| crystal | space group | functional | lowest q = 0 optical phonon frequency ν$_{opt}$ (minus sign if imaginary) [cm-1] |
|---|---|---|---|
| CsSiSe$_3$ | P-1 | DFT-HSE06 | 27.67 |